{"compound": "HgNi4Sb", "space_group": "C2/m, No. 12", "method": "SOGGA11", "energy of formation [eV/atom]": -0.03}
{"compound": "CCl2In2", "space_group": "P-3m1, No. 164", "method": "PBEsol", "remark": "without LO-TO splitting", "top optical phonon [cm-1]": 460}
{"compound": "Br5Cd4Cl3", "space_group": "Pm, No. 6", "method": "MS1", "remark": "doubtful: it includes the strain energy of another functional's geometry", "energy of formation [eV/atom]": -0.99}
{"compound": "Ag3BiTe4", "space_group": "I4/mmm, No. 139", "method": "HSE06", "theoretical band gap [eV]": 0.00}